Relaxed structures from a DFT study of SiHCl3 adsorbed on Ni/Si-terminated NiSi(111) precovered with 7.8 Ni per nm²

They can include metastable forms and reference structures, such as a clean host or a free molecule. Learned potentials proposed many of the starting structures, and made any amorphous part.

A slab (Cl3HNi51Si49), relaxed in rev-vdW-DF2 with the first 51 atoms held:
104
Lattice="12.2077 0 0 -3.6401 9.4845 0 0 0 25" pbc="T T F"
Si 10.925 0.632 6
Si 5.643 3.794 6
Si 0.36 6.955 6
Ni 10.224 2.833 6.214
Ni 4.942 5.995 6.214
Ni -0.341 9.156 6.214
Si 5.426 0.475 6.349
Si 0.144 3.637 6.349
Si 7.069 6.798 6.349
Si 1.746 1.488 6.425
Si 8.671 4.65 6.425
Si 3.389 7.811 6.425
Ni 3.874 2.291 6.56
Ni -1.409 5.453 6.56
Ni 5.516 8.614 6.56
Si 8.455 1.331 6.774
Si 3.172 4.492 6.774
Si -2.11 7.654 6.774
Ni 6.365 2.25 7.511
Ni 1.083 5.412 7.511
Ni 8.008 8.573 7.511
Ni -0.119 1.743 7.78
Ni 6.806 4.905 7.78
Ni 1.523 8.066 7.78
Si 9.998 2.662 8.517
Si 4.716 5.824 8.517
Si -0.567 8.985 8.517
Ni 2.372 1.702 8.731
Ni 9.297 4.863 8.731
Ni 4.015 8.025 8.731
Si 6.102 0.357 8.942
Si 4.499 2.505 8.866
Si 0.82 3.518 8.942
Si -0.783 5.667 8.866
Si 7.745 6.68 8.942
Si 6.142 8.828 8.866
Ni 8.229 1.16 9.077
Ni 2.947 4.321 9.077
Ni -2.336 7.483 9.077
Si 0.603 0.2 9.291
Si 7.528 3.361 9.291
Si 2.246 6.522 9.291
Ni 10.721 1.119 10.028
Ni 5.438 4.28 10.028
Ni 0.156 7.441 10.028
Ni 4.236 0.612 10.296
Ni -1.046 3.773 10.296
Ni 5.879 6.934 10.296
Si 2.147 1.531 11.033
Si 9.072 4.692 11.033
Si 3.789 7.854 11.033
Ni 6.723 0.576 11.244
Ni 1.466 3.739 11.211
Ni 8.369 6.893 11.251
Si 8.857 1.38 11.414
Si 5.223 2.389 11.415
Si -0.067 5.544 11.43
Si -1.708 7.69 11.429
Si 6.863 8.704 11.42
Si 3.599 4.534 11.463
Ni 0.41 0.052 11.628
Ni 7.339 3.206 11.618
Ni 2.05 6.355 11.628
Si -0.328 2.244 11.773
Si 6.554 5.396 11.796
Si 1.287 8.551 11.792
Ni 9.778 3.142 12.613
Ni 4.456 6.317 12.621
Ni -0.804 9.456 12.577
Ni 3.382 2.544 12.721
Ni -1.936 5.711 12.738
Ni 5.003 8.876 12.727
Si 6.463 0.242 13.537
Si 1.198 3.476 13.486
Si 8.123 6.563 13.549
Ni 5.838 2.448 13.666
Ni 0.487 5.687 13.7
Ni 7.466 8.778 13.661
Si 9.654 1.046 13.881
Ni -0.459 1.904 13.972
Ni 6.385 5.047 13.982
Si -1.023 7.412 13.982
Ni 1.103 8.231 13.994
Si 0.959 0.115 14.118
Si 7.876 3.33 14.077
Si 4.318 4.099 14.122
Si 2.57 6.495 14.114
Si 4.185 1.028 14.403
Si -1.064 4.191 14.409
Si 5.825 7.34 14.404
Ni 2.117 1.942 14.8
Ni 3.773 8.26 14.898
Ni 9.07 5.093 14.95
Ni 2.36 4.451 15.109
Ni 7.758 1.226 15.155
Ni -2.92 7.614 15.22
Ni 9.7 2.731 15.311
Ni 4.367 5.926 15.35
Ni -0.888 9.125 15.399
H 3.944 9.423 16.133
Cl 9.245 6.18 16.912
Si 9.032 1.409 16.973
Cl 6.695 9.445 17.66
Cl 8.102 2.174 18.646

A slab (Cl3HNi51Si49), relaxed in rev-vdW-DF2 with the first 51 atoms held:
104
Lattice="12.2077 0 0 -3.6401 9.4845 0 0 0 25" pbc="T T F"
Si 10.925 0.632 6
Si 5.643 3.794 6
Si 0.36 6.955 6
Ni 10.224 2.833 6.214
Ni 4.942 5.995 6.214
Ni -0.341 9.156 6.214
Si 5.426 0.475 6.349
Si 0.144 3.637 6.349
Si 7.069 6.798 6.349
Si 1.746 1.488 6.425
Si 8.671 4.65 6.425
Si 3.389 7.811 6.425
Ni 3.874 2.291 6.56
Ni -1.409 5.453 6.56
Ni 5.516 8.614 6.56
Si 8.455 1.331 6.774
Si 3.172 4.492 6.774
Si -2.11 7.654 6.774
Ni 6.365 2.25 7.511
Ni 1.083 5.412 7.511
Ni 8.008 8.573 7.511
Ni -0.119 1.743 7.78
Ni 6.806 4.905 7.78
Ni 1.523 8.066 7.78
Si 9.998 2.662 8.517
Si 4.716 5.824 8.517
Si -0.567 8.985 8.517
Ni 2.372 1.702 8.731
Ni 9.297 4.863 8.731
Ni 4.015 8.025 8.731
Si 6.102 0.357 8.942
Si 4.499 2.505 8.866
Si 0.82 3.518 8.942
Si -0.783 5.667 8.866
Si 7.745 6.68 8.942
Si 6.142 8.828 8.866
Ni 8.229 1.16 9.077
Ni 2.947 4.321 9.077
Ni -2.336 7.483 9.077
Si 0.603 0.2 9.291
Si 7.528 3.361 9.291
Si 2.246 6.522 9.291
Ni 10.721 1.119 10.028
Ni 5.438 4.28 10.028
Ni 0.156 7.441 10.028
Ni 4.236 0.612 10.296
Ni -1.046 3.773 10.296
Ni 5.879 6.934 10.296
Si 2.147 1.531 11.033
Si 9.072 4.692 11.033
Si 3.789 7.854 11.033
Ni 6.726 0.581 11.238
Ni 1.443 3.737 11.258
Ni 8.367 6.904 11.26
Si 8.863 1.374 11.438
Si 5.195 2.39 11.436
Si 3.583 4.536 11.436
Si -0.069 5.544 11.402
Si -1.704 7.683 11.422
Si 6.847 8.71 11.408
Ni 0.412 0.033 11.591
Ni 7.33 3.208 11.628
Ni 2.057 6.357 11.607
Si -0.355 2.23 11.792
Si 6.588 5.408 11.806
Si 1.314 8.553 11.806
Ni 9.762 3.134 12.578
Ni 4.489 6.305 12.572
Ni -0.786 9.451 12.584
Ni -1.929 5.699 12.708
Ni 4.998 8.9 12.721
Ni 3.314 2.591 12.766
Si 6.444 0.306 13.519
Si 1.16 3.426 13.551
Ni 0.516 5.649 13.632
Si 8.135 6.671 13.588
Ni 7.447 8.848 13.636
Ni 5.807 2.532 13.675
Si 0.973 0.202 13.961
Ni -0.541 1.916 13.991
Si 4.331 4.241 14.021
Ni 6.43 5.115 14.015
Si -1.03 7.33 13.979
Si 9.585 1.012 14.084
Si 7.888 3.37 14.086
Si 2.592 6.512 14.062
Ni 1.114 8.252 14.051
Si 4.158 1.165 14.38
Si -1.116 4.211 14.39
Si 5.816 7.393 14.383
Ni 3.765 8.298 14.835
Ni 9.059 5.149 14.87
Ni 2.065 1.97 14.976
Ni 7.65 1.336 15.092
Ni 2.397 4.493 15.079
Ni -2.872 7.767 15.208
Ni -0.778 9.116 15.292
Ni 9.649 2.813 15.366
Ni 4.369 5.996 15.366
H 0.63 8.408 15.652
Si -1.885 9.379 17.129
Cl 1.115 1.965 17.262
Cl 8.442 8.323 17.365
Cl -0.964 9.043 18.95

A slab (Cl3HNi51Si49), relaxed in rev-vdW-DF2 with the first 51 atoms held:
104
Lattice="12.2077 0 0 -3.6401 9.4845 0 0 0 25" pbc="T T F"
Si 10.925 0.632 6
Si 5.643 3.794 6
Si 0.36 6.955 6
Ni 10.224 2.833 6.214
Ni 4.942 5.995 6.214
Ni -0.341 9.156 6.214
Si 5.426 0.475 6.349
Si 0.144 3.637 6.349
Si 7.069 6.798 6.349
Si 1.746 1.488 6.425
Si 8.671 4.65 6.425
Si 3.389 7.811 6.425
Ni 3.874 2.291 6.56
Ni -1.409 5.453 6.56
Ni 5.516 8.614 6.56
Si 8.455 1.331 6.774
Si 3.172 4.492 6.774
Si -2.11 7.654 6.774
Ni 6.365 2.25 7.511
Ni 1.083 5.412 7.511
Ni 8.008 8.573 7.511
Ni -0.119 1.743 7.78
Ni 6.806 4.905 7.78
Ni 1.523 8.066 7.78
Si 9.998 2.662 8.517
Si 4.716 5.824 8.517
Si -0.567 8.985 8.517
Ni 2.372 1.702 8.731
Ni 9.297 4.863 8.731
Ni 4.015 8.025 8.731
Si 6.102 0.357 8.942
Si 4.499 2.505 8.866
Si 0.82 3.518 8.942
Si -0.783 5.667 8.866
Si 7.745 6.68 8.942
Si 6.142 8.828 8.866
Ni 8.229 1.16 9.077
Ni 2.947 4.321 9.077
Ni -2.336 7.483 9.077
Si 0.603 0.2 9.291
Si 7.528 3.361 9.291
Si 2.246 6.522 9.291
Ni 10.721 1.119 10.028
Ni 5.438 4.28 10.028
Ni 0.156 7.441 10.028
Ni 4.236 0.612 10.296
Ni -1.046 3.773 10.296
Ni 5.879 6.934 10.296
Si 2.147 1.531 11.033
Si 9.072 4.692 11.033
Si 3.789 7.854 11.033
Ni 6.735 0.571 11.222
Ni 8.38 6.9 11.237
Ni 1.435 3.731 11.27
Si 8.866 1.365 11.442
Si 5.204 2.38 11.44
Si 3.571 4.526 11.424
Si -0.064 5.548 11.399
Si -1.696 7.693 11.44
Si 6.865 8.71 11.43
Ni 0.416 0.047 11.639
Ni 7.327 3.2 11.619
Ni 2.059 6.374 11.613
Si -0.368 2.238 11.812
Si 6.584 5.394 11.784
Si 1.292 8.56 11.782
Ni 9.735 3.137 12.593
Ni 4.493 6.299 12.569
Ni -0.807 9.459 12.585
Ni -1.908 5.718 12.716
Ni 5.004 8.873 12.722
Ni 3.33 2.56 12.755
Si 6.466 0.312 13.503
Si 8.079 6.625 13.515
Si 1.186 3.387 13.586
Ni 0.531 5.628 13.623
Ni 5.752 2.543 13.7
Ni 7.441 8.834 13.695
Ni -0.562 1.916 14.013
Si 4.239 4.294 13.956
Ni 6.38 5.104 13.988
Si 2.629 6.504 14.049
Ni 1.137 8.227 13.977
Si 0.957 0.25 14.111
Si 9.562 1.001 14.075
Si 7.836 3.349 14.094
Si -0.948 7.28 14.088
Si 4.195 1.007 14.313
Si -1.109 4.197 14.385
Si 5.8 7.359 14.428
Ni 9.043 5.13 14.82
Ni 3.763 8.271 14.824
Ni 2.253 2.023 15.035
Ni 7.63 1.317 15.11
Ni -2.901 7.645 15.074
Ni 2.291 4.592 15.162
Ni 9.624 2.812 15.349
Ni -0.901 9.111 15.289
Ni 4.364 5.921 15.549
H 1.391 4.406 16.42
Si 3.038 4.439 17.164
Cl 2.977 2.261 17.36
Cl 5.191 4.803 17.464
Cl 2.324 5.186 18.948
